TPSS predicts that hexagonal MnGa2SiO6 in P-6m2 has a magnetization M of 0.45 μB/atom.
PBEsol predicts that LuMn6Sn4Ge2 in P6/mmm has a DOS within ~0.4 eV of EF of 0.577 states/eV per atom, a spin polarisation of the electronic states near the Fermi level of -11.09 % and a largest on-site spin moment of 2.168 μB.